formula  symmetry  functional  V/N [Å³ per atom]
SrMn3Pt4O12  Im-3  PBE+U  12